DFT results

r2SCAN meta-GGA predicts that O$_{4}$PdSb [I4$_{1}$md] has a total magnetic moment per atom of 0.17 μ_B/atom.

r2SCAN meta-GGA predicts that ordered In$_{0.25}$Al$_{0.75}$N [Pmn2$_{1}$] has a G-modulus of 109 GPa and a modulus of elasticity in tension of 275 GPa.

r2SCAN meta-GGA gives CaN$_{3}$SiTi$_{4}$ [P4/nmm] a cell volume per atom of 13.6 A^3/atom.

r²SCAN+rVV10 predicts that LaMg$_{3}$Sb$_{3}$ [R$\bar{3}$] has a ρ of 4.44 g/cc, an E$_{compound}$ − E$_{competing}$ phases of -1 meV/atom and a cohesive energy per atom of 3.37 eV/atom.

r2SCAN meta-GGA gives the (0001) facet of C$_{4}$Sn$_{3}$Ti$_{6}$ [P$\bar{6}$m2] an E$_{surf}$ of 0.68 J/m2.

r²SCAN+rVV10 predicts that Na$_{2}$O$_{2}$ [P$\bar{6}$2m] has a G-modulus of 36 GPa and a modulus of elasticity in tension of 91 GPa.

r2SCAN meta-GGA predicts that a neutral missing Ni atom in Ni$_{5}$PtZn$_{2}$ [I4/mmm] has a vacancy-induced change in total magnetic moment of -0.39 μ_B.

HSE06 hybrid DFT predicts that Ga$_{4}$Ge$_{3}$O$_{12}$ [C2/m] (carriers: electrons) has a HSE06 minimum same-k energy spacing from the lowest conduction band to the next near the conduction band minimum (up to 5 eV) of 2.25 eV.